Computed values

r2SCAN meta-GGA predicts that the (001) facet of TiVGe (titanium vanadium germanide) (space group Pnma) (12.0 Å thin film) has a work function of 4.21 eV.

r2SCAN meta-GGA predicts that CoNi4 (space group R-3m) has a net magnetic moment of 0.96 μB/atom.

vdW-DF3-opt2 gives a thin film exposing the (100) face of RbCaSb (rubidium calcium antimonide) (approx. thickness 11 Å, Ba instead of the outermost Ca) an ionization energy of 2.75 eV.

r2SCAN meta-GGA predicts that Si substituting for Ge in MnFeGe (space group Pnma) (25% Si) has a density of states within about 0.4 eV of the Fermi level of 0.366 states/eV per atom, a spin polarisation near the Fermi level of -29.33 %, a net spin moment of the cell of 20.57 μB and a largest spin moment on one atom of 3.265 μB.

vdW-DF3-opt2 gives TiRu3P2 (titanium ruthenium phosphide) (space group Pmc2_1) (remark: doubtful: it includes the strain energy of another functional's geometry) a formation energy of -0.76 eV/atom.

r2SCAN meta-GGA predicts that the (11-20) surface of RuCu (space group P-6m2) (5.2 Å film) has a mean distance to the nearest neighbour of 2.447 Å, a distance between the film's outermost nuclei of 3.643 Å and a shortest distance between two atoms of 2.402 Å.

r2SCAN+rVV10 gives Mn2Fe4Ga2C (space group P4/mmm) a density of states within about 0.4 eV of the Fermi level of 0.564 states/eV per atom, a spin polarisation near the Fermi level of -29.04 % and a largest spin moment on one atom of 3.021 μB.

r2SCAN meta-GGA gives intermetallic CaAuAl (space group P4/nmm) a volume of 22.1 Å³/atom.

HSE03 predicts that substitutional Ca on the Mg site (next to 1 Al, 3 Mg and 12 Zn) in intermetallic Mg3Zn8Al (space group R3m) (8.33% Ca doping) (remark: doubtful) has a density of states within about 0.4 eV of the Fermi level of 0.266 states/eV per atom.

DFT (PBEsol) gives intermetallic LaFeCuAl5 (space group C2) a volume of 17.1 Å³/atom.

SG4 predicts that intermetallic Ca2RuZn6(0001) surface (space group P-3m1) (17.4 Å thin film) has a density of states within about 0.2 eV of the Fermi level of 0.491 states/eV per atom.

HSEsol predicts that intermetallic FeCo2Pt(110) surface (space group P4mm) (5.6 Å thin film) has a theoretical band gap of 0.00 eV.

DFT-LDA predicts that InAlAsSb(100) surface (space group Pmn2_1) (6.5 Å thin film) has an ionization energy of 5.37 eV.

DFT (PBEsol) predicts that Mn3FeB3C (space group Pm) has a net magnetic moment of 0.79 μB/atom.

rVV10 gives Hf2TiTe6 (hafnium titanium telluride) (space group C2/m) (remark: without LO-TO splitting) a highest zone-center phonon frequency of 220 cm-1.

HSE06 hybrid DFT gives ZrTi6Sn4 (space group R-3m) a theoretical band gap of 0.00 eV.

r2SCAN meta-GGA predicts that a neutral Pt monovacancy (site 1 of 4) in intermetallic Pt9Sn2Bi (space group P4/mmm) (vs. pure elements, 24 atoms/cell) has a formation energy of 0.22 eV.

HSE06 hybrid DFT gives Ir15SbSi20 (space group Cm) a density of states within about 0.4 eV of the Fermi level of 0.145 states/eV per atom.

DFT (PBEsol) gives intermetallic MgRh3In2 (space group P-3m1) a bulk modulus of 163 GPa.

DFT (PBEsol) predicts that the (001) surface of CeGaO3 (space group Pnma) (8.1 Å film) has a net magnetic moment of 0.10 μB/atom.

DFT (PBEsol) predicts that the (100) facet of LiEuO2 (lithium europium oxide) (space group Pnma) (11.3 Å thin film) has a mean distance to the nearest neighbour of 1.917 Å, a distance between the film's outermost nuclei of 10.11 Å and a shortest distance between two atoms of 1.731 Å.

PBEsol+DMFT gives substitutional Fe on the Ni site in NiMn2Te4 (nickel manganese telluride) (space group I4_1/amd) (substitution level 1/4) a largest lasting moment of a d shell in the paramagnet of 3.075 μB and a largest instantaneous moment of a d shell of 3.316 μB.

PBEsol+DMFT predicts that intermetallic MoFePtNi(100) surface (space group I-4m2) (3.6 Å thin film) has a largest lasting moment of a d shell in the paramagnet of 2.514 μB and a largest instantaneous moment of a d shell of 2.767 μB.

DFT-LDA gives LaYAg2 (space group Fm-3m) a theoretical band gap of 0.00 eV.